Simulation summary

Within DD-PBE0 on HSE06 geometries, Ti on Ga's site in wurtzite GaN in P63mc (charge 0, spin 1/2, about Cs symmetry, nucleus: Ga with 4 N at 1.94 to 1.96 Å, 3.23 Å from the atom with the most spin, mean of 2 alike) (remark: the isotropic part lacks core polarization) is found to have a ⁶⁹Ga isotropic hyperfine coupling of 47.6 MHz and an axial hyperfine coupling constant b of ⁶⁹Ga (with A∥ = a + 2b) of 2.21 MHz.